Calculated properties

LAK on r2SCAN geometries run on amorphous In2O3, In atom (bonded to 6 O; 3.20 Å from the defect) at interstitial H (charge +1; as a hydroxyl; nearest metals In at 2.6 Å, In at 2.6 Å, In at 2.9 Å, In at 3.0 Å and In at 3.2 Å) (remark: such values missed their lab check, which had only other elements; a learned potential made the glass) finished: nuclear quadrupole interaction constant C_Q(¹¹⁵In) = 109 MHz
DLPNO-CCSD(T)/CBS//B3LYP-D4 plus ωB97M-V/SMD solvation run on the aqueous cleavage of the Si-N bond of Si(OH)3-NH2 (a cluster model of silicon nitride) by NH2O⁻, 3 further explicit waters, etchant at 1 mol/L, associative path (remark: this method missed its lab check) finished: Gibbs free energy of the reactant complex relative to the separated reactants at 25 °C = -21.3 kJ/mol, free energy of the Si–O bond-forming transition state TS1 relative to the isolated reactants at 25 °C = 18.5 kJ/mol, ΔG(INT1, adduct) at 25 °C relative to separated reactants = 5.0 kJ/mol, ΔG(separated reactants → TS2) at 25 °C (H transfer) = 22.8 kJ/mol, relative Gibbs energy of the adduct INT2 (25 °C, separated reactants as zero) = 4.6 kJ/mol, G(TS3, H transfer) − G(isolated reactants) at 25 °C = 6.6 kJ/mol
HSE06 ΔSCF on r2SCAN+rVV10 geometries run on bare a-Al2O3 surface, surface Al atom (bonded to 3 O, and to O of the adsorbate; 0.6 Å below the adsorbate-free surface's top heavy atom) beside reacted H2O (split into OH (on Al) and H (on O)), surface coverage 0.90 nm⁻² (remark: one small patch, and a learned potential made the glass; other products may be lower) finished: binding energy offset of the aluminum 2p3/2 photoemission peak from the substrate's own peak = 0.16 eV
r2SCAN+rVV10//rev-vdW-DF2 run on H-transfer step from adsorbed H2O to the Co(0001) surface, H2O* → OH* + H* (remark: not checked against measurements) finished: ΔEr (each adsorbed species calculated separately) = -0.96 eV
r²SCAN run on amorphous In-Zn oxide (In:Zn = 1:3), O atom (bonded to 2 In and 2 Zn; 3.39 Å from the defect) at an O vacancy holding one H (charge -1; as H on metal; the missing O was bonded to 1 In and 3 Zn; nearest metals Zn at 1.5 Å, Zn at 1.8 Å, In at 2.0 Å, Zn at 2.5 Å and Zn at 3.1 Å) (remark: not checked against measurements; a learned potential made the glass; it may ionize in a larger cell; metals trap two of the electrons, and in HSE06 such forms are almost never as stable as charge +1; without the cell's charged background, about 0.2 eV higher per unit of positive charge; with the core hole its sign may differ) finished: O 1s XPS binding energy shift (initial-state approximation) referenced to the mean of all O sites in the defect-free film = 0.12 eV, initial-state oxygen 1s core-electron binding energy minus that of the same atom without the defect = -0.05 eV
PBE0-D3(BJ)//ωB97X-D3(BJ) run on gaseous HfCpBr, name: bromo(cyclopentadienyl)hafnium (remark: a ground state's spin is unsure) finished: singlet-to-triplet electronic energy change = 0.02 eV
RPBE on rescaled r2SCAN geometries run on IrAl (space group Pm-3m, no. 221), free-standing (110) slab, 0.64 nm thick,, slab of 3 atomic layers, ordered O adlayer (7.9 atoms/nm²) on the top surface finished: density of states at the Fermi energy per conductor atom = 0.479 states/(eV atom)
rev-vdW-DF2 run on TiF4 on unpassivated RuAl(110), undissociated, 1.00 molecules/nm² (remark: the same calculation in r2SCAN+rVV10 missed its lab check) finished: binding energy to the surface (negative if bound) = -1.33 eV
PBEsol ΔSCF on r2SCAN geometries run on TaC(001)/m-HfO2(001)/TaC(001) stack, Hf atom (bonded to 5 O at 2.06 to 2.45 Å and 1 C at 2.20 Å; 2.3 Å into the monoclinic HfO2(001) from the electrode's outer plane) in a stack (remark: atoms' shifts narrowly missed their lab check; one small model of the interface; a final state screened by an electron from the metal, up to 1 eV under the poorly screened one; the oxide's binding energies are probably too high) finished: shift in Hf 4f core-electron binding energy (CEBE) on going from HfF4 gas (vacuum-level zero) to the solid (Fermi-level zero) = -8.81 eV
HSE06 at r2SCAN's lattice run on CuAu-I ordered In0.5Ga0.5As, H at an interstitial site (H_i), In and Ga in alternate (001) planes (the real alloy is mostly random), charge +1, Cs symmetry, local vibrational mode: the highest of 3, mainly a stretch of As-H (remark: rough, as the stretch pulls hard on its neighbours) finished: harmonic vibrational frequency (64-site supercell, single k-point) = 2065 cm⁻¹
r²SCAN run on rhodium metal (space group Fm-3m, no. 225), free-standing (100) slab, 0.76 nm thick,, 4 atomic layers thick, top surface covered by an ordered nitrogen overlayer at 6.9 atoms nm⁻², T = 300 K, current ∥ [011] (remark: not checked against measurements) finished: ballistic-limit G/W = 12.3 G₀/nm, ballistic Landauer conductance per cross-sectional area G/A = 1.26 ×10¹⁵ S/m², specific ballistic conductance (G/A) divided by its bulk value = 0.543, ratio of electrical conductivity to that of the bulk for a common constant relaxation time = 0.339
transition-state theory on r2SCAN+rVV10 run on single adatom of Cl on a one-layer-thick WSe2 sheet (remark: this method missed its lab check on barriers; the prefactor is assumed, and may be tenfold off; only a scale, as the barrier is under 3 kT) finished: jump rate per path along the easiest diffusion direction at 250 °C = 6.1e+11 s⁻¹, jump rate per path along the easiest diffusion direction at 400 °C = 1.5e+12 s⁻¹
HSE06 run on indium gallium zinc oxide (space group R3m, no. 160), La at the In position (La_In), ordered approximant, zero net defect charge (remark: its small supercell probably lowers the symmetry) finished: on-site spring constant k_min of lanthanum in the most compliant direction = 8.0 eV/Å², middle eigenvalue of the on-site force-constant matrix of La = 18.0 eV/Å², on-site IFC of La (stiffest axis) = 18.0 eV/Å²
a collision-limit estimate on r2SCAN-D4//PBE0-D3(BJ) run on gas-phase reaction [WO2Cl2]2 → 2 WO2Cl2 (remark: not checked against measurements) finished: log10 of the upper-bound first-order rate constant (s⁻¹) in the high-pressure limit at 200 °C = 12.0
ωB97X-D3(BJ) run on gaseous LuS⁺, singlet, cation of: lutetium monosulfide finished: zero-point energy = 0.034 eV, vibrational wavenumber in the harmonic approximation = 544 cm⁻¹
ωB97M-V/SMD//B3LYP-D4 run on fourth transition state in the aqueous cleavage of the Si-N bond of Si(NHSiH3)2F-NHSiH3 (a cluster model of silicon nitride) by water (helped by H2PO4⁻), 3 further explicit waters, etchant at 1 mol/L, associative path; at this point: Si-N breaks finished: bond order (Wiberg) of the Si–N linkage to the departing fragment = 0.14, q_IAO(central Si) = 1.85 e, IAO atomic charge on the departing N atom = -0.99 e